r2SCAN+rVV10 gives a vanadium substitutional on Ge in Ge<sub>4</sub>Se<sub>3</sub>S (P-1, triclinic) (an ordered alloy, on the 2i site with 1 S + 2 Se neighbours at a mean 2.53 Å) a Bader charge of the V atom (defect charge +1) of 1.31 e and a Bader charge of the V atom (defect charge 0) of 1.21 e.